First-principles data

CoRh₂ in #225 by optB88-vdW => magnetic moment 1.0 μB/atom
In₂GeSiO₇ in #8 by MACE-MPA-0 (machine-learned potential) (remark: without LO-TO splitting) => highest Γ-point phonon frequency 1009 1/cm